crystal  system  theory  remark  C_Q(¹¹⁵In) [MHz]
low-density amorphous InGaZnO₄ (5.24 g/cm³)  In atom (bonded to 5 O; 3.44 Å from the defect) at an O vacancy (charge 0; the missing O was bonded to 3 In and 1 Zn; nearest metals In at 1.5 Å, In at 2.0 Å, Zn at 2.8 Å, In at 2.8 Å and In at 3.3 Å)  HSE06 on r2SCAN geometries  such values missed their lab check, which had only other elements; a learned potential made the glass; the sign means little, as η is near 1  86